r2SCAN meta-GGA gives CrAlGe(110) surface (Fdd2, orthorhombic) a surface energy of 1.2 J/m2.
the Boltzmann equation for a metal (r²SCAN, scaled by Ziman's formula, with PBEsol's spin-orbit correction) gives W₃Si₂ (I4/mmm, tetragonal) (spin-orbit: if heavy) a phonon-limited resistivity at 77 K by Ziman's formula in r2SCAN, with any correction for spin-orbit coupling of 6.12 μΩ cm.
phonons at Γ and the response to a field (r²SCAN+rVV10) predicts that BiIrTe (P2₁3, cubic) (temperature: 600, bands: hse06, carriers: holes, doping: 19) has a static permittivity, as AMSET was given it of 30.4 and a polar phonon's effective energy of 19 meV.
HSE06 hybrid DFT predicts that GdYH₂O₂ (P4̄m2, tetragonal) (temperature: 300) has a share of the heat-carrying phonons' scattering that is by four-phonon collisions at 300 K by the Boltzmann equation in HSE06 of 3.9 % and a free path beyond which half of the heat is carried at 300 K by the Boltzmann equation in HSE06 of 173.5 nm.
HSE06 with spin-orbit coupling predicts that potassium cadmium trichloride (Pnma, orthorhombic) has a spin splitting at the conduction edge in HSE06 of 0.000 meV, a band gap with spin-orbit coupling in HSE06 of 4.02 eV, a spin splitting at the valence edge in HSE06 of 0.000 meV, a linear coefficient of the valence edge's spin splitting in HSE06 of 0.00 eV Å, a linear coefficient of the conduction edge's spin splitting in HSE06 of 0.00 eV Å and an excess of the least direct gap over the band gap with spin-orbit coupling in HSE06 of 0.00 eV.
r2SCAN meta-GGA gives RhAsSe (P213) a volume of 18 Å³/atom.
r²SCAN+rVV10 gives K₂Sn₂O₃ (R32, rhombohedral) a net magnetic moment of 0.0 μB/atom.
HSE06 hybrid DFT gives ZnBe₂Te₃ (P6₃mc, hexagonal) a theoretical band gap of 2.7 eV.
DFT (PBEsol) gives η-AuSn₄ (Ccce, orthorhombic) a formation energy of -0.1 eV/atom. Measurements on AuSn4 (phase not stated) find a formation enthalpy of -9.25 kcal/mol (298.15 K).
r²SCAN+rVV10 predicts that Cu₂Al₂Te₃Se (C2, monoclinic) has a formation energy of -0.5 eV/atom.
r2SCAN meta-GGA predicts that dititanium carbide(101̄7) surface (R3̄m, rhombohedral) has a work function of 3.6 eV.
DFT (PBEsol) predicts that Ti₃VN₃ (Cm, monoclinic) has a bulk modulus of 238 GPa.
r2SCAN meta-GGA gives CaNi₂O₄ (P2₁/m, monoclinic) a bulk modulus of 145 GPa.
r2SCAN meta-GGA predicts that BaReOs₃Si₄ (Pm, monoclinic) has a formation energy of -0.4 eV/atom.
Boltzmann equation in r²SCAN+D4 predicts that PtGa₂V₂Te₇ (R3m, rhombohedral) (temperature: 300) has a mean width of the phonons, as a share of their frequency, in r2SCAN with dispersion forces at 300 K of 0.6 % and a share of the lattice thermal conductivity that is tunnelling between modes at 300 K by the Boltzmann equation in r2SCAN of 1.20 %.
r²SCAN, quasi-harmonic to first order predicts that YReCo (Imma, orthorhombic) has a mean linear thermal expansion at 300 K by r2SCAN of 8.3 10⁻⁶/K, a mean linear thermal expansion from 300 to 1000 K by r2SCAN of 8.6 10⁻⁶/K, a mean Grüneisen parameter at 300 K by r2SCAN of 1.50 and a thermal pressure coefficient at 300 K by r2SCAN of 3.49 MPa/K.
r²SCAN+DMFT at 600 K with no U on the anions gives Ta₆V₃O₁₁ (P3̄m1, trigonal) (double counting: following, bands: r2scan, kelvin: 600, wavelength: 633) a gap of the paramagnet in DMFT's optics of 1.4 eV, a reflectance at 633 nm by DMFT of 32 %, an absorption coefficient at 633 nm by DMFT of 5.8 per μm, a photon energy at which an insulator's absorption reaches 5 per μm by DMFT of 1.9 eV and a solar absorptance of an insulator's 200 nm film by DMFT of 50 %.
r²SCAN+rVV10 predicts that MgSiXe4F14 (I4) has a density of 4.03 g/cm³, an energy above competing phases of 55 meV/atom and a cohesive energy of 2.78 eV/atom.
r²SCAN+rVV10 gives CAsOF₇ (P1, triclinic) a theoretical band gap of 6.2 eV.
strained cells' stresses (r²SCAN) predicts that Cu₃Au₃Ta₂Se₈ (R3m, rhombohedral) (temperature: 600, bands: hse06, carriers: holes, doping: 19) has a longitudinal modulus, as AMSET was given it of 59 GPa.
r2SCAN meta-GGA predicts that TbGa₃ (P6₃/mmc, hexagonal) has a phonon-limited resistivity at 300 K along the best direction of 12.12 μΩ cm, a ratio of the highest to the lowest resistivity by direction of 2.68, a phonon-limited resistivity at 77 K by Ziman's formula in r2SCAN of 3.65 μΩ cm, a rise of the phonon-limited resistivity with temperature at 300 K in r2SCAN of 0.354 % per K, a Drude lifetime of the electrons at 300 K in r2SCAN of 11.2 fs and a plasma energy in r2SCAN of 4.57 eV.
r2SCAN meta-GGA gives RhCuAl₂(211) surface (Fm3̄m, cubic) a surface energy of 1.8 J/m2.
r²SCAN+rVV10 gives SrPb₄Te₅(001) surface (I4/m, tetragonal) an ionization energy of 4.8 eV.
r2SCAN meta-GGA gives K₃Na₂AlGe₂S₈ (P1, triclinic) a volume of 26 Å³/atom.